Computed values

crystal	space group	case	functional	result
Y$_{3}$PdCu$_{2}$	P4/mmm	-	mBEEF	density of states within about 0.2 eV of the Fermi level 0.727 states/eV per atom
Ge$_{3}$Si$_{2}$C	P3m1	-	GFN1-xTB (tight binding)	density of states within about 0.2 eV of the Fermi level 0.133 states/eV per atom; shear modulus (Hill average) 17.78 GPa; Young's modulus (Hill average) 49.88 GPa; elastic constant C11 102.2 GPa; elastic constant C12 90.90 GPa; elastic constant C13 55.36 GPa
TaAl$_{2}$	Cmcm	-	DFT (r2SCAN)	density of states within about 0.2 eV of the Fermi level 0.296 states/eV per atom
SrCaAu$_{2}$Ga$_{2}$	P$\bar{3}$m1	-	LAK	density of states within about 0.2 eV of the Fermi level 0.478 states/eV per atom
Nb3Ru4Cu	I4/mmm	-3.6% biaxial strain in the (001) plane, other dimensions held	hybrid DFT (HSE06)	density of states within about 0.2 eV of the Fermi level 0.208 states/eV per atom
ordered Zr$_{0.5}$Ti$_{0.5}$Te$_{2}$	P2/m	at 1.5 gigapascals	DFT (r2SCAN)	density of states within about 0.2 eV of the Fermi level 0.323 states/eV per atom
Au$_{3}$Ni	P6$_{3}$/mmc	-	r²SCAN+rVV10	density of states within about 0.2 eV of the Fermi level 0.558 states/eV per atom
TaWCo4	Cmmm	on the lattice of TaWMo4	hybrid DFT (HSE06)	density of states within about 0.2 eV of the Fermi level 0.526 states/eV per atom; spin polarisation near the Fermi level 4.80 %; largest spin moment on one atom 2.056 μB